Simulation summary

low-density amorphous structure of InGaZnO4 at 5.24 grams per cubic centimetre, interstitial H (charge 0; as H on metal; nearest metals In at 2.3 Å, Ga at 3.1 Å, In at 3.1 Å, Zn at 3.2 Å and In at 3.2 Å) by LAK on r2SCAN geometries (remark: not checked against measurements; a learned potential made the glass; this form is never the stable one in HSE06) => rms width of the whole ESR spectrum from In, Ga and H hyperfine coupling 34.9 mT, rms width of the whole ESR spectrum from In, Ga and H hyperfine coupling with the dominant nucleus omitted 22.8 mT, PR_spin (fraction of cell, ≈170 atoms) 0.019